Computed values

At the RPBE//rev-vdW-DF2 level, the reaction AlH(N(CH3)2)2* → Al(N(CH3)2)2* + H* on Al/Ru-terminated RuAl(110) (remark: the top lies below the separated reactants or products) shows an ETS − EIS, with the adsorbed reactant as initial state of 0.14 eV and a saddle-point energy with respect to the gaseous reactant of -1.64 eV.